DFT results

At the rev-vdW-DF2 level, the reaction Mo(N(CH3)2)4(NH2)* + H* → Mo(N(CH3)2)3(NH2)* + HN(CH3)2* on Mo/N-terminated β-Mo2N(001) shows a Mo-N distance in the transition state (breaking bond) of 3.54 Å, a N-H distance in the transition state (forming bond) of 1.46 Å, a magnitude of the transition state's imaginary frequency (rigid slab) of 1260 cm-1, a net Bader charge on the adsorbate in the transition state of -1.09 e and a zero-point correction to the forward barrier of -0.01 eV.